| compound | case | functional | remark | result |
|---|---|---|---|---|
| pristine W(110) | reaction AlMe2(OiPr) → AlMe(OiPr)* + Me* (AlMe2(OiPr) = isopropoxodimethylaluminium) at a full inhibitor layer of butanethiol (bound by BuSH → C4H9* + S* + ½ H2; 2.7 per nm²), 1.48 nm² supercell | optB88-vdW//r2SCAN+rVV10 | not checked against measurements; the inhibitors move aside, over an unknown barrier | reaction energy (from the separated reactants to the adsorbed products) -0.90 eV |
| reaction MoH2(Cp)* → MoH2* + (Cp)* on Si-terminated tetragonal MoSi2(112) | - | RPBE//rev-vdW-DF2 | this method puts whole depositions too far uphill; the surface itself rearranges | reaction energy (each species adsorbed separately) 0.69 eV |
| the reaction vtms* → Si(CH3)2(CHCH2)* + CH3* on Cu(111) | vtms: vinyltrimethylsilane, SiC5H12 | RPBE//rev-vdW-DF2 | not checked against measurements | reaction energy (each species adsorbed separately) 0.72 eV |
| reaction Ti(NH3)CpCl3* → TiCpCl3* + NH3* on N/Ti-terminated TiN(100) | - | RPBE//rev-vdW-DF2 | this method puts whole depositions too far uphill | reaction energy (each species adsorbed separately) -0.19 eV |
| reaction Al(CH3CH(CH2)CH3)2(CH2CHCH2)* → Al(CH3CH(CH2)CH3)2* + CH2CHCH2* on Al/Ni-terminated NiAl(110) | - | rev-vdW-DF2 | this method puts whole depositions too far uphill | reaction energy (each species adsorbed separately) -0.31 eV |
| OH-terminated amorphous SiO2 (4.1 OH nm⁻²) | reaction O-[C3H9Si]* + Hf(OiPr)4 → O-Hf(OiPr)3* + [C3H9Si]OiPr (Hf(OiPr)4 = tetraisopropoxohafnium) at a full inhibitor layer of (dimethylamino)trimethylsilane (bound by SiMe3(NMe2) + H* → SiC3H9* + C2H7N; 2.8 per nm²), 1.45 nm² supercell | optB88-vdW//r2SCAN+rVV10 | not checked against measurements; one patch of a glass that a learned potential made; the separated products may be too high; the slab has a lower form | reaction energy (from the separated reactants to the separated products) -0.46 eV |
| the reaction CH3CH2OH* + Cl* → CH3CH2O* + HCl* on Co(0001) | - | rev-vdW-DF2 | not checked against measurements | reaction energy (each species adsorbed separately) 0.98 eV |
| decomposition of adsorbed CH2C(CH2)N to adsorbed CH2CN and adsorbed CH2 on Ni/Si-terminated NiSi(111) | - | RPBE//rev-vdW-DF2 | not checked against measurements; the surface itself rearranges | reaction energy (each species adsorbed separately) 0.40 eV |
| OH-terminated amorphous HfO2 (6.7 OH nm⁻²) | reaction OH* + aniline → NHPh* + H2O, 1.19 nm² supercell | rev-vdW-DF2//r2SCAN+rVV10 | not checked against measurements; one patch of a glass that a learned potential made | reaction energy (from the separated reactants to the adsorbed products) -0.19 eV; reaction energy (from the separated reactants to the separated products) 0.39 eV; desorption energy of the gaseous product 0.58 eV |
| reaction C2* → 2 C* on Ni-terminated δ-Ni2Si(100) (axes b < a < c) | - | optB88-vdW//rev-vdW-DF2 | not checked against measurements | reaction energy (each species adsorbed separately) 1.23 eV |
| amorphous MoO3 with 4.1 OH/nm² (model of the native oxide on Mo) | reaction O-H* + HfCp(OMe)3 → O-Hf(C5H5)(OMe)2* + MeOH (HfCp(OMe)3 = (cyclopentadienyl)trimethoxohafnium), 1.46 nm² supercell | optB88-vdW//r2SCAN+rVV10 | not checked against measurements; one patch of a glass that a learned potential made | reaction energy (from the separated reactants to the separated products) -1.15 eV; reaction energy (from the separated reactants to the separated products, with the surface annealed) -1.32 eV |
| reaction Al(hfac)(CH3)* → Al(CH3)* + hfac* on Rh(211) | hfac: hexafluoroacetylacetonate | r2SCAN+rVV10//rev-vdW-DF2 | this method puts whole depositions too far uphill; the slab's lower magnetic state isn't used | reaction energy (each species adsorbed separately) 0.77 eV |
| decomposition of adsorbed SiHN(C(CH3)(NCH3))(CH3) to adsorbed SiN(C(CH3)(NCH3))(CH3) and an adsorbed hydrogen atom on Si-terminated MnP-type RhSi(011) (lattice parameters b < a < c) | - | RPBE//rev-vdW-DF2 | not checked against measurements | reaction energy (each species adsorbed separately) -0.29 eV |
| transfer of hfac from adsorbed Ir(hfac)(CO)2 to the Ir(211) surface to leave adsorbed Ir(CO)2 | hfac: hexafluoroacetylacetonate | optB88-vdW//rev-vdW-DF2 | this method puts whole depositions too far uphill | reaction energy (each species adsorbed separately) -0.74 eV |
| OH/NH-covered β-Si3N4(0001), with 6.0 OH nm⁻² and 6.0 NH nm⁻² | reaction N-H* + MoOF4 → N-MoOF3* + HF, 1.50 nm² supercell | HSE06-D3(BJ)//r2SCAN+rVV10 | not checked against measurements; the gaseous product is hardly bound there; the slab has a lower form | reaction energy (from the separated reactants to the adsorbed products) 0.96 eV |
| the reaction NHN* → NH* + N* on Mo(110) | - | RPBE//rev-vdW-DF2 | not checked against measurements | reaction energy (each species adsorbed separately) -2.16 eV |